Q: What does r2SCAN give for the self-trapped-hole peroxide state (q = +2) in a-In-Ga-Zn-O with In:Ga:Zn = 1:3:6 (average of sites at the valence band top, EF set to the conduction band minimum, perfect film as the energy zero) (remark: a learned potential made the glass; not checked against measurements, and a related check on crystals missed)?
A: The formation energy (charge +2) is 3.49 eV.